First-principles data

When TiNiGe in No. 187 is calculated with AM05, the volume is 13.4 Å³/atom.
When NiO2 in No. 186 (-1.5% biaxial strain in the (0001) plane) is calculated with HSE06+D3, the volume is 9.9 Å³/atom.